First-principles data

PBEsol run on HgGaS₂ [I4/mcm], constrained to the InGaS₂ lattice finished: lowest optical phonon at the zone centre (negative if imaginary) = -167.1 cm⁻¹
PBEsol run on Mg₂ZrO₄ [Pbam] finished: lowest optical phonon at the zone centre (negative if imaginary) = 67.09 cm⁻¹, mean electronic relative permittivity = 3.863, mean lattice thermal conductivity at 300 K = 4.841 W/(m K), mean lattice thermal conductivity at 300 K with a single isotope of each element = 4.881 W/(m K), long-wavelength refractive index (mean over directions) = 1.966
G0W0+BSE run on Sn₂HfSiO₆ [R3], -1% isotropic strain within the (0001) plane finished: energy of the lowest bright exciton = 4.410 eV, refractive index at 589 nm with excitons = 2.165
PET-MAD-S 1.6 (machine-learned potential) run on Sc₂SbS [R3m] finished: elastic constant C44 = 43.26 GPa, Poisson's ratio (Hill average) = 0.259, longitudinal speed of sound in a polycrystal = 5.270 km/s, transverse speed of sound in a polycrystal = 3.007 km/s, elastic Debye temperature = 355.0 K
LDA run on B20 NiSi, -1.2% axial strain in the [111] direction finished: density of states within about 0.2 eV of the Fermi level = 0.328 states/eV per atom, energy relative to the unstrained cell = 1.081 meV/atom, uniaxial stress, positive in tension = -2.458 GPa
GAM run on SrPb4Se2S3 [Immm] finished: hole mass (harmonic mean over directions) = 0.253 m_e, energy of mixing from SrPb4Se5 and SrPb4S5 in the Immm structure = 20.24 meV/atom
PBEsol run on SrMgGa2Al [I-4m2] finished: elastic constant C33 = 107.9 GPa, elastic constant C44 = 50.68 GPa, Drude plasma energy (mean over directions) = 4.376 eV, Drude plasma energy (in the basal plane) = 4.825 eV, Drude plasma energy (along c) = 3.298 eV, resistivity times mean free path, ρλ (mean over directions) = 20.36 10⁻¹⁶ Ω m²
PBEsol run on ordered HgSi₀.₂₅Ge₀.₇₅ [Pmm2] finished: lowest optical phonon at the zone centre (negative if imaginary) = 12.46 cm⁻¹
r²SCAN run on Zn₂Si [Fm-3m], +2% isotropic strain within the (001) plane finished: density of states within about 0.2 eV of the Fermi level = 0.195 states/eV per atom, mean Fermi velocity = 10.01 10⁵ m/s, energy relative to the unstrained cell = 3.568 meV/atom, mean in-plane stress, positive in tension = 1.670 GPa
r2SCAN+D3(BJ) run on KNbS₃ [R-3] (remark: doubtful) finished: hole mass (harmonic mean over directions) = 0.693 m_e
LDA run on LiInTe2 [P-3m1] finished: lowest optical phonon at the zone centre (negative if imaginary) = 89.40 cm⁻¹
MN12-SX run on KLiBe2Bi2 [P-3m1] finished: calculated smallest direct gap = 0.920 eV
HSE06 run on HfWGe₂Si₂ [P4mm], constrained to the NbWGe₂Si₂ lattice finished: density of states within about 0.2 eV of the Fermi level = 0.233 states/eV per atom
PET-OMAD-S (machine-learned potential) run on Ag₃NbSe₃Te [R3m] (remark: without LO-TO splitting) finished: top optical phonon = 280 cm-1
PBEsol run on InGaS₂Te [Cc] finished: volume = 28.1 Å³/atom
mBEEF run on Bi₂Si₂O₇ [C2/m] finished: calculated smallest direct gap = 2.817 eV